crystal	case	functional	remark	result
hydroxylated m-HfO2(-111) (2.3 terminal OH/nm², 2.3 bridging OH/nm²)	reaction MoO2Cl2 → MoO2Cl* + Cl* at a full inhibitor layer of butanethiol (bound by BuSH + OH* → C4H9S* + H2O; 3.8 per nm²), less one molecule per cell,, 1.31 nm² slab cell, gas phase at 10 Pa	transition-state theory on r²SCAN+rVV10	not checked against measurements; in the adsorbed product the ligand only bridges to the surface; the product can fall back, so it assumes a further step that takes 1 s; with estimated vibrations	log10 of the net turnover frequency in s⁻¹ at 250 °C, neglecting competing reactions -1.0; log10 of the net turnover frequency in s⁻¹ at 400 °C, neglecting competing reactions -0.8; log10 of the net turnover frequency in s⁻¹ at 550 °C, neglecting competing reactions -2.4
amorphous SiO2 surface with an OH density of 4.1 nm⁻²	reaction O-H* + CoCp(CO)2 → O-Co(CO)2* + CpH (CoCp(CO)2 = dicarbonyl(cyclopentadienyl)cobalt) at a full inhibitor layer of bis(dimethylamino)dimethylsilane (bound by SiMe2(NMe2)2 + H* → SiC4H12N* + C2H7N; 2.1 per nm²), 1.45 nm² slab cell, gas phase at 10 Pa	transition-state theory on r²SCAN+rVV10	not checked against measurements; one patch of a glass that a learned potential made; the slab has a lower form; with estimated vibrations	log10 of the net turnover frequency in s⁻¹ at 150 °C, neglecting competing reactions -19.7; log10 of the net turnover frequency in s⁻¹ at 250 °C, neglecting competing reactions -16.0; log10 of the net turnover frequency in s⁻¹ at 350 °C, neglecting competing reactions -13.5
clean Cu(111)	reaction [C4H7O2]* + Ru(tmm)(CO)3 → [C4H7O2]Ru(tmm)(CO)2* + CO (Ru(tmm)(CO)3 = tricarbonyl(trimethylenemethane)ruthenium) at a full inhibitor layer of butanoic acid (bound by nPrCOOH → C4H7O2* + ½ H2; 6.1 per nm²), 1.48 nm² slab cell, gas phase at 10 Pa	transition-state theory on optB88-vdW//r²SCAN+rVV10	not checked against measurements; from a constrained structure, not a true saddle; the final products' energy is unknown; with estimated vibrations	log10 of the net turnover frequency in s⁻¹ at 150 °C, neglecting competing reactions -45.6; log10 of the net turnover frequency in s⁻¹ at 250 °C, neglecting competing reactions -37.1; log10 of the net turnover frequency in s⁻¹ at 350 °C, neglecting competing reactions -31.3
amorphous Si3N4 surface with 4.3 NH2 nm⁻² and 4.3 NH nm⁻²	reaction N-H* + Ru(EtCp)2 → N-Ru(EtCp)* + EtCpH (Ru(EtCp)2 = bis(ethylcyclopentadienyl)ruthenium) at a full inhibitor layer of pinacolborane (bound by HBpin + H* → BC6H12O2* + H2; 1.7 per nm²), less one molecule per cell,, 1.16 nm² slab cell, gas phase at 10 Pa	transition-state theory on ωB97M-V//r²SCAN+rVV10	not checked against measurements; its edge-sharing tetrahedra may be unusually reactive; one patch of a glass that a learned potential made; the slab has a lower form; with estimated vibrations	log10 of the net turnover frequency in s⁻¹ at 150 °C, neglecting competing reactions -20.8; log10 of the net turnover frequency in s⁻¹ at 250 °C, neglecting competing reactions -16.5; log10 of the net turnover frequency in s⁻¹ at 350 °C, neglecting competing reactions -14.0
clean (100) surface of TiN	reaction C4H7O* + H2O → butanal + OH* at a full inhibitor layer of butanal (bound by butanal → C4H7O* + ½ H2; 5.6 per nm²), 1.78 nm² slab cell, gas phase at 10 Pa	transition-state theory on optB88-vdW//r²SCAN+rVV10	r2SCAN+rVV10 missed its lab check on layers' densities and losses; includes a rearrangement of the surface; other bonds change too; the loss may only thin the layer	log10 of the net turnover frequency in s⁻¹ at 150 °C, neglecting competing reactions 4.8; log10 of the net turnover frequency in s⁻¹ at 250 °C, neglecting competing reactions 4.7; log10 of the net turnover frequency in s⁻¹ at 350 °C, neglecting competing reactions 4.4; log10 of the net turnover frequency in s⁻¹ at 450 °C, neglecting competing reactions 4.2
clean W(110)	reaction WOCl4 → WOCl3* + Cl* at a full inhibitor layer of (dimethylamino)trimethylsilane (bound by SiMe3(NMe2) → SiC5H14N* + ½ H2; 2.0 per nm²), less one molecule per cell,, 1.48 nm² slab cell, gas phase at 10 Pa	transition-state theory on r²SCAN+rVV10	not checked against measurements; an upper limit; with estimated vibrations	log10 of the net turnover frequency in s⁻¹ at 250 °C, neglecting competing reactions 4.1; log10 of the net turnover frequency in s⁻¹ at 400 °C, neglecting competing reactions 4.0; log10 of the net turnover frequency in s⁻¹ at 550 °C, neglecting competing reactions 4.0
clean Ru(0001)	reaction Ta(NtBu)(NMe2)3 → C10H26N4Ta* + H* (by C-H scission; Ta(NtBu)(NMe2)3 = (tert-butylimido)tris(dimethylamido)tantalum) at a full inhibitor layer of butanethiol (bound by BuSH → C4H9S* + ½ H2; 5.7 per nm²), 1.57 nm² slab cell, gas phase at 10 Pa	transition-state theory on r²SCAN+rVV10	not checked against measurements; a surface atom is drawn up, over an unknown barrier; from a constrained structure, not a true saddle; the final products' energy is unknown; with estimated vibrations	log10 of the net turnover frequency in s⁻¹ at 150 °C, neglecting competing reactions -61.0; log10 of the net turnover frequency in s⁻¹ at 250 °C, neglecting competing reactions -50.7; log10 of the net turnover frequency in s⁻¹ at 350 °C, neglecting competing reactions -43.7
clean Pt(111)	reaction [C4H10O3P]* + Ru(tmm)(CO)3 → [C4H10O3P]Ru(tmm)(CO)2* + CO (Ru(tmm)(CO)3 = tricarbonyl(trimethylenemethane)ruthenium) at a full inhibitor layer of butylphosphonic acid (bound by BuPO3H2 → PC4H10O3* + ½ H2; 4.8 per nm²), less one molecule per cell,, 1.67 nm² slab cell, gas phase at 10 Pa	transition-state theory on r²SCAN+rVV10	not checked against measurements; from a constrained structure, not a true saddle; the reference layer relaxed to a lower form; with estimated vibrations	log10 of the net turnover frequency in s⁻¹ at 150 °C, neglecting competing reactions -16.5; log10 of the net turnover frequency in s⁻¹ at 250 °C, neglecting competing reactions -13.7; log10 of the net turnover frequency in s⁻¹ at 350 °C, neglecting competing reactions -11.8
(2×1)-O/Mo(110) with 1/2 ML of O at 3-fold sites	reaction [C4H9S]* + MoO2Cl2 → Cl* + [C4H9S]MoO2Cl at a full inhibitor layer of butanethiol (bound by BuSH → C4H9S* + ½ H2; 5.0 per nm²), 1.82 nm² slab cell, gas phase at 10 Pa	transition-state theory on r²SCAN+rVV10	not checked against measurements; from a constrained structure, not a true saddle; the separated products may be too high; the top may be a constrained point on the way into the layer; with estimated vibrations	log10 of the net turnover frequency in s⁻¹ at 250 °C, neglecting competing reactions -7.8; log10 of the net turnover frequency in s⁻¹ at 400 °C, neglecting competing reactions -6.2; log10 of the net turnover frequency in s⁻¹ at 550 °C, neglecting competing reactions -5.1
a-MoO3 surface (4.1 OH nm⁻²) representing the native oxide of molybdenum	reaction MoCp2H2 → MoH(C5H5)2* + H* (MoCp2H2 = bis(cyclopentadienyl)dihydridomolybdenum), 1.46 nm² slab cell, gas phase at 10 Pa	transition-state theory on r²SCAN+rVV10	this method missed its lab check on sticking probabilities; one patch of a glass that a learned potential made; the path was followed in a higher electronic state; the product can fall back, so it assumes a further step that takes 1 s	log10 of the net turnover frequency in s⁻¹ at 150 °C, neglecting competing reactions -14.2; log10 of the net turnover frequency in s⁻¹ at 250 °C, neglecting competing reactions -11.5; log10 of the net turnover frequency in s⁻¹ at 350 °C, neglecting competing reactions -9.7; log10 of the net turnover frequency in s⁻¹ at 450 °C, neglecting competing reactions -9.5
wurtzite CoO(0001) with 5.7 bridging OH per nm² (a model of cobalt's native oxide), carrying the product of MoOF4 → MoOF3* + F*	reaction MoOF3* + H2 → MoHF3(OH)*, 1.40 nm² cell, gas at 10 Pa	transition-state theory on optB88-vdW//r²SCAN+rVV10	not checked against measurements; the precursor's own reaction is doubtful; the product can fall back, so it assumes a further step that takes 1 s; this method nearly closes the oxide's gap; with estimated vibrations	log10 of the net turnover frequency in s⁻¹ at 150 °C, neglecting competing reactions -21.6; log10 of the net turnover frequency in s⁻¹ at 250 °C, neglecting competing reactions -19.5; log10 of the net turnover frequency in s⁻¹ at 350 °C, neglecting competing reactions -18.1; log10 of the net turnover frequency in s⁻¹ at 450 °C, neglecting competing reactions -17.1
a-WO3 (4.1 OH nm⁻²), modelling the native oxide of tungsten, bearing the surface product of O-H* + MoO2Br2 → O-MoO2Br* + HBr	reaction MoO2Br* + H2 → (MoO2Br·H2)* (with its H-H bond parted), 1.46 nm² slab cell, gas phase at 10 Pa	transition-state theory on rev-vdW-DF2//r²SCAN+rVV10	not checked against measurements; a spin crossing wasn't calculated; one patch of a glass that a learned potential made; the path was followed in a higher electronic state; the product can fall back, so it assumes a further step that takes 1 s; with estimated vibrations	log10 of the net turnover frequency in s⁻¹ at 150 °C, neglecting competing reactions -17.1; log10 of the net turnover frequency in s⁻¹ at 250 °C, neglecting competing reactions -13.4; log10 of the net turnover frequency in s⁻¹ at 350 °C, neglecting competing reactions -12.2; log10 of the net turnover frequency in s⁻¹ at 450 °C, neglecting competing reactions -12.1
model Ru native oxide: disordered RuO2 overlayer on Ru(0001), 3.8 OH per nm²	reaction O-H* + Ru(tmm)(CO)3 → O-Ru(CO)3(tmm·H)* (Ru(tmm)(CO)3 = tricarbonyl(trimethylenemethane)ruthenium) at a full inhibitor layer of pyridine (bound by pyridine → pyridine*; 1.9 per nm²), 1.57 nm² slab cell, gas phase at 10 Pa	transition-state theory on optB88-vdW//r²SCAN+rVV10	not checked against measurements; its electronic state is in doubt; one patch of a glass that a learned potential made; the product can fall back, so it assumes a further step that takes 1 s; the reference layer relaxed to a lower form; with estimated vibrations	log10 of the net turnover frequency in s⁻¹ at 150 °C, neglecting competing reactions -5.5; log10 of the net turnover frequency in s⁻¹ at 250 °C, neglecting competing reactions -6.6; log10 of the net turnover frequency in s⁻¹ at 350 °C, neglecting competing reactions -7.7